First-principles data

We ran r2SCAN on Y5RuZn4 [P4/mmm] and found that its DOS at the Fermi level is 0.78 per eV per atom.